Calculations on the reaction Si2H6(g) + Cl* → SiH3* + SiH3Cl(g) (exchange with a surface group; the two bonds swap partners) at a surface Si atom on Cl:Si(111) surface (cell area 1.15 nm²) with r2SCAN+rVV10 yield a zero-point energy correction to the reaction energy (separated reactants to separated products) of 0.04 eV.